Compound  System  Theory  Remark  Intrinsic activation energy of the surface step, from the adsorbed reactant [eV]
step AlH(CH<sub>3</sub>)<sub>2</sub>* → Al(CH<sub>3</sub>)<sub>2</sub>* + H* on Cp-precovered NiAl(110) (Al/Ni termination, 3.7 Cp nm⁻²)  supercell area of 1.64 nm²  r2SCAN+rVV10//rev-vdW-DF2  the same calculation in rev-vdW-DF2 missed its lab check on clean surfaces' barriers; the layer rearranges into a higher form than its reference, and a lower one may exist  0.39